Calculated properties

1. c-CCCCHCH on IrAl(110) with mixed Al/Ir termination: rev-vdW-DF2 shortest adsorbate-to-substrate C–Al bond distance 1.98 Å, shortest adsorbate-to-substrate C–Ir bond distance 2.09 Å, maximum C-C bond length within the adsorbate 1.49 Å, longest C–H bond in the adsorbed species 1.10 Å
2. monoclinic zirconia (P2_1/c), point defect Cu_Zr, charge 0, spin 1/2, about C1 symmetry, nucleus: O with 1 Cu at 1.86 Å and 2 Zr at 2.14 to 2.20 Å, 2.77 Å from the atom with the most spin: hybrid DFT (HSE06) p-projected spin magnetization within the atom's PAW sphere 0.024 electrons
3. In-Ga-Zn oxide (amorphous, 2:2:1 metal atomic ratio), In atom (neighbours O at 2.13, 2.16, 2.26, 2.41 and 2.44 Å; H at 1.89 Å; nearest metal In at 3.25 Å; 1.89 Å from the defect) at interstitial H (charge -1; as H on metal; nearest metals In at 1.9 Å, In at 2.0 Å, Zn at 2.5 Å, Ga at 2.7 Å and Zn at 3.1 Å): HSE06 on r²SCAN geometries (remark: such values missed their lab check, which had only other elements; a learned potential made the glass; usually not the lowest form at this charge; includes a lasting rearrangement of the glass; the sign means little, as η is near 1) ¹¹⁵In NQCC (C_Q) -139 MHz, quadrupolar asymmetry parameter ηQ 1
4. gaseous Ir(NMe2)2⁻, singlet, anion of: bis(dimethylamido)iridium: ωB97X-D3(BJ) Hirshfeld charge of the iridium atom -0.31 e, net Hirshfeld charge of each dimethylamido group -0.35 e
5. gas-phase reaction AlH(NiPr2)⁻ → AlH + NiPr2⁻: ωB97M-V//ωB97X-D3(BJ) (remark: not checked against measurements) energy of dissociation at 0 K 2.71 eV
6. diamond-cubic germanium, point defect H_i, ground-state configuration in each charge state: hybrid DFT (HSE06) (+1/-1) level relative to the valence band maximum 0.45 eV, pressure coefficient of the (+1/-1) charge transition level with respect to the valence band edge -25 meV/GPa, linear pressure coefficient of E_CBM − ε(+1/-1) 76 meV/GPa
7. NH3/θ-TaN(0001), bare Ta termination, molecular adsorption, coverage 1.12 nm⁻²: vdW-DF2 (remark: the same calculation in r2SCAN+rVV10 missed its lab check; the surface is metastable, as it has a lower form) Ead (negative values indicate attraction to the surface) -1.00 eV
8. contact between the (110) face of body-centered cubic tungsten and the (001) face of ZrSi2 in the C49 structure, layers listed bottom to top, 12:3 commensurate supercell, up to 2.2% strain, close-packed directions misaligned by 17° between successive crystals: DFT (PBEsol) (remark: the same calculation in r2SCAN missed its lab check; an idealized interface) interfacial work of adhesion, ZrSi2 overlayer on W 3.91 J/m²